{"compound": "CoSbP", "space_group": "P21/c", "system": "holes", "method": "r2SCAN+SOC", "remark": "The undoped crystal's own electrons and holes change the coefficient by 10 μV/K or more up to 10¹⁸ per cm³ at 300 K, up to 10¹⁹ at 600 K and up to 10²⁰ at 900 K, and the second set's often at heavier doping and lower temperature too. Those values hang on the gap, and on giving electrons and holes the same relaxation time. r2SCAN usually makes a gap too narrow. HSE06 gives these bands a gap of 0.28 eV", "maximum power factor per unit relaxation time (PF/τ) for Seebeck magnitudes ≥ 100 μV/K at 600 K [×10¹⁰ W/(m K² s)]": 24}